{"compound": "BaNiCu2", "space_group": "R-3m", "method": "DFT (r2SCAN)", "density of states within about 0.2 eV of the Fermi level [states/eV per atom]": 0.557, "mean Fermi velocity [10⁵ m/s]": 4.668}
{"compound": "Nb2Ru(001)", "space_group": "I4/mmm", "system": "19.1 Å film", "method": "DFT (PBEsol)", "density of states within about 0.2 eV of the Fermi level [states/eV per atom]": 1.284}
{"compound": "Sc6In2N", "space_group": "Fm-3m", "system": "(111) surface, 10.3 Å film", "method": "r2SCAN+SOC", "density of states within about 0.2 eV of the Fermi level [states/eV per atom]": 1.105}
{"compound": "SrZn2In(11-20)", "space_group": "R3m", "system": "6.6 Å film", "method": "hybrid DFT (HSE06)", "remark": "doubtful", "density of states within about 0.2 eV of the Fermi level [states/eV per atom]": 0.406}
{"compound": "Ti5WCo4(110)", "space_group": "P4/mmm", "system": "8.5 Å film", "method": "DFT (PBEsol)", "density of states within about 0.2 eV of the Fermi level [states/eV per atom]": 0.968}
{"compound": "Ru4Rh3(0001)", "space_group": "P6_3/m", "system": "10.7 Å film", "method": "MS-B86bl", "density of states within about 0.2 eV of the Fermi level [states/eV per atom]": 1.306}
{"compound": "Pd3AuIn(100)", "space_group": "Cmcm", "system": "6.9 Å film", "method": "hybrid DFT (HSE06)", "density of states within about 0.2 eV of the Fermi level [states/eV per atom]": 0.306}
{"compound": "Hf2Au2In(100)", "space_group": "P4_2/mnm", "system": "11.2 Å film", "method": "DFT (r2SCAN)", "density of states within about 0.2 eV of the Fermi level [states/eV per atom]": 0.641}
{"compound": "Ca2MgAg3(10-10)", "space_group": "P-3m1", "system": "8.7 Å film", "method": "vdW-DF2", "remark": "doubtful", "density of states within about 0.2 eV of the Fermi level [states/eV per atom]": 0.567}
{"compound": "CoPt5Ni6(001)", "space_group": "Immm", "system": "16.8 Å film", "method": "DFT (PBEsol)", "density of states within about 0.2 eV of the Fermi level [states/eV per atom]": 1.400, "spin polarisation near the Fermi level [%]": -55.02, "largest spin moment on one atom [μB]": 1.966}
{"compound": "TbB6", "space_group": "Pm-3m", "method": "DFT (r2SCAN)", "density of states within about 0.2 eV of the Fermi level [states/eV per atom]": 1.634, "spin polarisation near the Fermi level [%]": -94.89, "largest spin moment on one atom [μB]": 5.647}
{"compound": "InGaAsSb", "space_group": "P4mm", "method": "DFT (LDA)", "density of states within about 0.2 eV of the Fermi level [states/eV per atom]": 0.373, "mean Fermi velocity [10⁵ m/s]": 8.019}
{"compound": "Zr8Sn(110)", "space_group": "I4/mmm", "system": "13.6 Å film", "method": "hybrid DFT (HSE06)", "density of states within about 0.2 eV of the Fermi level [states/eV per atom]": 1.272}
{"compound": "Nb2CoAl3", "system": "(10-10) film, about 13 Å thick (on the ordered crystal's own axes), with Si for the outermost Al", "method": "hybrid DFT (HSE06)", "density of states within about 0.2 eV of the Fermi level [states/eV per atom]": 0.436}
{"compound": "LaPdIn4(110)", "space_group": "Cmcm", "system": "13.2 Å film", "method": "DFT (r2SCAN)", "density of states within about 0.2 eV of the Fermi level [states/eV per atom]": 0.408}
{"compound": "L12 TiCo3", "method": "EV93", "remark": "doubtful", "density of states within about 0.2 eV of the Fermi level [states/eV per atom]": 0.972, "mean Fermi velocity [10⁵ m/s]": 2.575, "spin polarisation near the Fermi level [%]": -88.16, "largest spin moment on one atom [μB]": 1.169}